DFT results

Zr3S4Te2 [#156] (-3% biaxial strain in the (0001) plane, other dimensions held) was studied in optB88-vdW, where its electronic density of states near the Fermi level (within about 0.2 eV) equals 0.277 states/eV per atom.